Computed values

At the DFT-PBEsol level, monoclinic magnesium cadmium selenide (MgCd2Se3) (space group P21, monoclinic) (+1% [010] uniaxial strain, lateral dimensions fixed) (remark: doubtful: it relaxed to a cell whose proportions differ from the given one's by over 8%) shows a direction-averaged hole mass mh (harmonic mean) of 0.313 m₀, an elastic strain energy of 0.602 meV/atom and a uniaxial tensile stress (negative in compression) of 0.697 GPa.
At the DFT-PBE level, trigonal scandium indium aluminum nitride (ScInAlN3) (space group P3m1, trigonal) shows a direction-averaged hole mass mh (harmonic mean) of 0.700 m₀.
At the DFT (LDA) level, Hf2GeSiO8 (space group I-4) shows a direction-averaged hole mass mh (harmonic mean) of 1.484 m₀.
According to DFT-PBEsol, trigonal AsCuS2 (space group P3m1, trigonal) has a direction-averaged hole mass mh (harmonic mean) of 0.307 m₀, a VRH shear modulus G of 38.53 GPa, a VRH Young's modulus of 101.2 GPa, an elastic stiffness constant C11 of 149.8 GPa and an elastic stiffness constant C12 of 52.01 GPa.
At the RPBE level, monoclinic Tl3AsSe2S (space group Cm, monoclinic) shows a direction-averaged hole mass mh (harmonic mean) of 0.672 m₀.
At the DFT-PBE level, monoclinic In2Ga2PSbAs2 (space group C2, monoclinic) (under 6 GPa pressure) shows a direction-averaged hole mass mh (harmonic mean) of 0.065 m₀.
At the GLLB-SC level, monoclinic magnesium cadmium mercury telluride (Mg3Cd4HgTe8) (space group Pm, monoclinic) shows a direction-averaged hole mass mh (harmonic mean) of 0.300 m₀.
According to DFT-r2SCAN, orthorhombic K3B2Ta2NbO12 (space group Amm2, orthorhombic) (remark: doubtful) has a direction-averaged hole mass mh (harmonic mean) of 3.058 m₀.
According to GFN1-xTB (tight binding), B1 AgCl (remark: doubtful) has a direction-averaged hole mass mh (harmonic mean) of 0.946 m₀.
At the DFT-PBE level, monoclinic InGaBN3 (space group Cm, monoclinic) shows a direction-averaged hole mass mh (harmonic mean) of 0.480 m₀.
At the DFT-PBE level, orthorhombic CaSO4 (space group Pmn21, orthorhombic) (remark: doubtful) shows a direction-averaged hole mass mh (harmonic mean) of 3.572 m₀.
According to MS2, tetragonal magnesium tin oxide (MgSn5O6) (space group P4mm, tetragonal) ((001) biaxial strain, ε = +1.6%) has a direction-averaged hole mass mh (harmonic mean) of 1.584 m₀.
At the DFT-PBEsol level, Ag2TeO3 (space group C2/m) (-3% uniaxial strain along [100], other dimensions held) (remark: doubtful) shows a direction-averaged hole mass mh (harmonic mean) of 1.087 m₀.
According to DFT-PBEsol, rhombohedral indium chromium oxide (InCrO3) (space group R3c, rhombohedral) (remark: doubtful) has a direction-averaged hole mass mh (harmonic mean) of 3.457 m₀.
At the DFT-PBEsol level, hexagonal rubidium copper selenide (Rb5CuSe3) (space group P-62m, hexagonal) (ε_biax = +3% in the (11-20) plane, all other strains zero) (remark: doubtful: the gap is so narrow that the bands may be inverted) shows a direction-averaged hole mass mh (harmonic mean) of 2.788 m₀.
At the PBE+D3 level, a 2D sheet of Sb2SSeI2 (both in-plane lattice constants changed by +3%) (remark: doubtful) shows a direction-averaged hole mass mh (harmonic mean) of 3.653 m₀.
According to DFT-PBEsol, SrPbZr2O6 (space group Pmm2) has a direction-averaged hole mass mh (harmonic mean) of 0.836 m₀.
At the DFT-PBE level, trigonal gallium aluminum arsenide (Ga2AlAs3) (space group P3m1, trigonal) shows a direction-averaged hole mass mh (harmonic mean) of 0.099 m₀.
According to revTPSS, rhombohedral cadmium zinc telluride (CdZnTe2) (space group R3m, rhombohedral) ((0001) biaxial strain, ε = -3.6%) has a direction-averaged hole mass mh (harmonic mean) of 0.198 m₀.
At the DFT (LDA) level, monoclinic tin platinum sulfide (SnPtS4) (space group C2/m, monoclinic) (remark: doubtful: the gap is so narrow that the bands may be inverted) shows a direction-averaged hole mass mh (harmonic mean) of 0.439 m₀.
At the DFT-PBEsol level, monoclinic Cs2O6IBr (space group Cm, monoclinic) shows a direction-averaged hole mass mh (harmonic mean) of 1.175 m₀, a VRH shear modulus G of 12.65 GPa, a VRH Young's modulus of 31.52 GPa, an isotropic Poisson ratio (VRH) of 0.246 and a longitudinal sound velocity vl (polycrystalline) of 2.790 km s⁻¹.
Measurements on unstrained C (diamond, Fd-3m) find a hole mass of 0.75 m_e (298 K). At the DFT-PBEsol level, lonsdaleite (C) (space group P63/mmc, hexagonal) (ε_biax = +2% in the (0001) plane, all other strains zero) shows a direction-averaged hole mass mh (harmonic mean) of 0.454 m₀ and a mean in-plane stress (negative in compression) of 24.24 GPa.
According to DFT-PBE, monoclinic Mg2GeSiN4 (space group Pc, monoclinic) has a direction-averaged hole mass mh (harmonic mean) of 1.633 m₀.
At the LAK level, monoclinic indium gallium aluminum nitride (InGa6AlN8) (space group Cm, monoclinic) (+3% [100] uniaxial strain, lateral dimensions fixed) shows a direction-averaged hole mass mh (harmonic mean) of 0.633 m₀.